Calculated properties

| Formula | Symmetry | System | Theory | Remark | Lowest plasmon energy ħω_p (highest-conductivity or averaged polarization) [eV] |
|---|---|---|---|---|---|
| tetragonal Li2CaMg2Tl5 | P4/mmm | wavelength: 300, thickness: 10 | PBEsol, for the best-conducting or the mean polarisation | - | 10.21 |
| tetragonal SrPd2As2 | I4/mmm | - | r2SCAN, for the best-conducting or the mean polarisation | - | 3.53 |
| hexagonal Au2InGa2 | P63/mmc | - | r2SCAN, for the best-conducting or the mean polarisation | - | 10.89 |
| rhombohedral Ti2TaMo4 | R-3m | - | r2SCAN, for the best-conducting or the mean polarisation | above a zero of ε1 at 1.36 eV that is too damped to count | 10.97 |
| tetragonal Na5SnSb4 | P4/m | - | r2SCAN+rVV10, for the best-conducting or the mean polarisation | - | 3.63 |
| cubic AgAl | P213 | - | r2SCAN, for the best-conducting or the mean polarisation | above a zero of ε1 at 0.78 eV that is too damped to count | 12.83 |
| monoclinic SrHf2S4 | P2/m | - | r2SCAN, for the best-conducting or the mean polarisation | - | 1.90 |
| cubic ZrSb3 | Im-3m | - | r2SCAN+rVV10, for the best-conducting or the mean polarisation | - | 15.77 |